Calculated properties

We ran r2SCAN on polar o-HfO2 with 6.25% of the cations replaced by Ba and 3.12% of the O sites left vacant as compensation ((111) film, +2% biaxial strain, Hf30Ba2O62 SQS cell, single domain, axis 1 = long axis, axis 3 ∥ P (fluorite reference)) (remark: not checked against measurements; the polar phase is strongly distorted) and found that its elastic constant C44 is 72 GPa, its elastic constant C55 is -15 GPa and its elastic constant C66 is 47 GPa.